| crystal | symmetry | system | theory | remark | result |
|---|---|---|---|---|---|
| amorphous Al2O3 bearing 7.2 fluorine atoms per square nanometer | - | surface Al atom (bonded to F and 3 O; 1.5 Å below the adsorbate-free surface's top heavy atom) beside reacted SiHCl3 (split into Cl2HSi (on O) and Cl (on Al)), surface concentration Γ = 0.90 nm⁻² | r2SCAN ΔSCF on r2SCAN+rVV10 geometries | its lab check passed, but had no case like this; one small patch, and a learned potential made the glass; the surface is metastable, as it has a lower form; its calibration, in a metal, may not carry over; other products may be lower | Al 2p3/2 binding energy (referenced to the vacuum level of the adsorbate-free surface, calibrated to one measured line) 81.01 eV |
| c-boron nitride | - | substitutional vanadium on the boron site, charge +1, spin 1/2, about D2d symmetry, nucleus: B with 4 N at 1.55 to 1.56 Å, 5.13 Å from the atom with the most spin, mean of 8 alike | HSE06 | in a test radical the isotropic part was over 25% off the all-electron value | a_iso(¹¹B) 0.33 MHz; axial part b of the boron-11 hyperfine tensor (where A∥ = a + 2b) 0.17 MHz |
| amorphous HfO2 with 6.7 OH per nm², then modified (OH replaced by Br: 6.7 per nm²) | - | recoil ejection of HfBr2 from the surface, kick along the outward normal to the group HfBr2 as a whole, which has 2 Hf-O and 1 Hf-Br bonds to the surface and whose Hf lies 2.07 Å below the highest atom, 1.19 nm² cell at 0 K, one trajectory after a recoil of 11.31 eV, the departing fragment being the kicked atoms with any ligands that hung on them, less any that have broken away | r2SCAN molecular dynamics | may be off, as the trajectory didn't conserve energy well; a learned potential made the glass | Δz of the departing fragment at 191.23 fs 3.52 Å; Δz of the departing fragment at 227.13 fs 4.04 Å; Δz of the departing fragment at 262.97 fs 4.52 Å; Δz of the departing fragment at 307.73 fs 5.02 Å; Δz of the departing fragment at 363.93 fs 5.51 Å |
| amorphous Ga-Zn oxide (Ga:Zn = 5:1) | - | O atom (bonded to 3 Ga; 3.40 Å from the defect) at an O vacancy (charge 0; the missing O was bonded to 3 Ga; nearest metals Ga at 1.6 Å, Ga at 1.7 Å, Ga at 2.3 Å, Ga at 3.2 Å and Ga at 3.3 Å) | r²SCAN | not checked against measurements; a learned potential made the glass; includes a lasting rearrangement of the glass; with the core hole its sign may differ | O 1s binding energy shift without final-state effects, relative to the O average in the defect-free film -0.12 eV; defect-induced initial-state shift in the O 1s binding energy of the same atom -0.18 eV |
| wurtzite gallium nitride | P6_3mc | fluorine–fluorine complex (F_{N}–F_{N}), charge +1, spin 1/2, about C1 symmetry, nucleus: Ga with 3 N at 1.95 to 1.99 Å, with the most spin | HSE06 | this charge is never the stable one | ⁶⁹Ga quadrupolar coupling constant C_Q 23.4 MHz; nuclear quadrupole coupling asymmetry η 0.74; Voronoi spin population of the atom 0.223 electrons; s-orbital spin population in the atom's PAW sphere 0.057 electrons; p-orbital spin population in the atom's PAW sphere 0.077 electrons; d-projected spin magnetization within the atom's PAW sphere 0.005 electrons |
| In occupying an Al site at the coincidence-site-lattice Σ5 (310)[001] symmetric tilt boundary in θ-CuAl2 | - | one impurity atom per 0.91 nm² | RPBE | not checked against measurements | minimum segregation energy over all sites, relative to a substitutional site in bulk CuAl2 (negative if bound) -0.33 eV |
| Ta at the coincidence interface of Mo(110) with Ti(0001) | - | most stable site, one solute atom per 1.05 nm², matched at 15:14 surface cells, rotated by 0.4°, Ti strained by 1.4% and -0.6% | r²SCAN | an idealized interface, with no sites tried inside the Ti; the partner has distorted | nearest Mo neighbor distance of the Ta solute 2.72 Å; on-site moment of the Ta solute by Hirshfeld population analysis 0.00 Bohr magnetons; atomic volume of the Ta solute (Voronoi) 15.9 Å3 |
| diamond-cubic germanium | Fd-3m | sulfur–bismuth complex (S_{Ge}–Bi_{Ge}), spin-polarized, total moment 0 μB at charge state +1 and 1 μB at charge state 0 | HSE06 | it has rearranged away from the named sites; one charge is never the lowest (negative U); the carrier changes its orbital on the way; from an extrapolated curve; such barriers missed their lab check, and real ones can be far lower | classical activation energy for electron capture at charge +1, from the CC diagram 0.02 eV; non-radiative electron-capture barrier by Marcus theory, starting from charge state +1 0.03 eV; classical hole capture barrier at charge 0 from the configuration coordinate diagram 0.09 eV; Marcus hole-capture barrier, q = 0 0.18 eV |